{"compound": "Nb3S4", "space_group": "P6_3/m", "system": "Br substitutional on S (6-fold site), sublattice concentration 1/16", "method": "DFT-LDA", "density of states within about 0.4 eV of the Fermi level [states/eV per atom]": 0.429}
{"compound": "TiNb4C4", "space_group": "I4/m", "system": "Si substitutional on C, sublattice concentration 1/16", "method": "r2SCAN+D3(BJ)-ATM", "density of states within about 0.4 eV of the Fermi level [states/eV per atom]": 0.411}
{"compound": "Zr2WMoS8", "space_group": "Pmm2", "method": "r2SCAN+D3(BJ)", "density of states within about 0.4 eV of the Fermi level [states/eV per atom]": 0.510}
{"compound": "MAX-phase Mo2GaC", "system": "W substitutional on Mo, sublattice concentration 1/16", "method": "HSE", "density of states within about 0.4 eV of the Fermi level [states/eV per atom]": 0.441}
{"compound": "Ti6Al2P", "space_group": "P-62m", "system": "neutral P-on-Al antisite, 54-atom cell", "method": "mBEEF", "density of states within about 0.4 eV of the Fermi level [states/eV per atom]": 0.829}
{"compound": "Pd5InGe", "space_group": "P4/mmm", "system": "Li substituting for Pd (12-fold site), 1 in 20", "method": "HSE", "density of states within about 0.4 eV of the Fermi level [states/eV per atom]": 0.201}
{"compound": "scandium disilicide", "space_group": "C2/c", "method": "GGA-PBEsol", "density of states within about 0.4 eV of the Fermi level [states/eV per atom]": 0.395}
{"compound": "W3MoC2", "space_group": "P2/m", "system": "neutral C vacancy (site 2 of 4), 36-atom cell", "method": "GGA-PBEsol", "density of states within about 0.4 eV of the Fermi level [states/eV per atom]": 0.497}
{"compound": "HfTi2TaN4", "space_group": "Pmm2", "system": "neutral Hf vacancy defect, 32-atom supercell", "method": "GGA-PBEsol", "density of states within about 0.4 eV of the Fermi level [states/eV per atom]": 0.320}
{"compound": "Ag2Cu", "space_group": "P-3m1", "system": "neutral antisite Ag on the Cu sublattice (12-fold site), 36-atom supercell", "method": "HSE", "density of states within about 0.4 eV of the Fermi level [states/eV per atom]": 0.227}
{"compound": "Ca2RuPt3Si4", "space_group": "P-4m2", "method": "AM05", "density of states within about 0.4 eV of the Fermi level [states/eV per atom]": 0.382}
{"compound": "Zr5Al3N", "space_group": "P6_3/mcm", "system": "S substitutional on N, sublattice concentration 1/4", "method": "GAM", "density of states within about 0.4 eV of the Fermi level [states/eV per atom]": 0.695}
{"compound": "TiNb3", "space_group": "Fm-3m", "method": "r2SCAN+SOC", "density of states within about 0.4 eV of the Fermi level [states/eV per atom]": 1.596}
{"compound": "TiPd2", "space_group": "I4/mmm", "system": "Sn substitutional on Ti, sublattice concentration 1/9", "method": "HSE", "density of states within about 0.4 eV of the Fermi level [states/eV per atom]": 0.446}
{"compound": "Ca2AgAl7", "space_group": "P4mm", "system": "neutral Ca-on-Al antisite (site 1 of 5), 40-atom cell", "method": "GGA-PBEsol", "density of states within about 0.4 eV of the Fermi level [states/eV per atom]": 0.317}
{"compound": "V2ZnN", "space_group": "R-3m", "system": "neutral Zn vacancy defect, 28-atom supercell", "method": "GGA-PBEsol", "density of states within about 0.4 eV of the Fermi level [states/eV per atom]": 0.643}
{"compound": "Sc2NbB6", "space_group": "P6/mmm", "system": "neutral antisite Nb on the Sc sublattice, 27-atom supercell", "method": "r²SCAN", "density of states within about 0.4 eV of the Fermi level [states/eV per atom]": 0.111}
{"compound": "Zr6RuIn", "space_group": "R-3", "system": "neutral In interstitial, 32-atom supercell", "method": "GGA-PBEsol", "density of states within about 0.4 eV of the Fermi level [states/eV per atom]": 0.987}
{"compound": "Nb6InS8", "space_group": "P3", "system": "neutral antisite S on the Nb sublattice (site 1 of 2), 30-atom supercell", "method": "HISS", "density of states within about 0.4 eV of the Fermi level [states/eV per atom]": 0.190}
{"compound": "Sc2ZrS3", "space_group": "P6_3/mmc", "system": "neutral S vacancy defect (next to 6 Sc), 36-atom supercell", "method": "r2SCAN+SOC", "density of states within about 0.4 eV of the Fermi level [states/eV per atom]": 0.452}
{"compound": "Ta3Mo2", "space_group": "I4/mmm", "system": "vanadium substitutional on Mo, sublattice concentration 1/10", "method": "OFR2", "density of states within about 0.4 eV of the Fermi level [states/eV per atom]": 0.956}
{"compound": "EuRhSi3", "space_group": "I4mm", "method": "HSE12", "density of states within about 0.4 eV of the Fermi level [states/eV per atom]": 0.295, "spin polarisation near the Fermi level [%]": 7.98, "largest spin moment on one atom [μB]": 6.873}
{"compound": "Ca2Cu3ZnGa4", "space_group": "P-4m2", "method": "GGA-PBEsol", "density of states within about 0.4 eV of the Fermi level [states/eV per atom]": 0.403}
{"compound": "PdNiGe", "space_group": "P4/nmm", "system": "Bi substitutional on Pd, sublattice concentration 1/8", "method": "MS-B86bl", "density of states within about 0.4 eV of the Fermi level [states/eV per atom]": 0.404}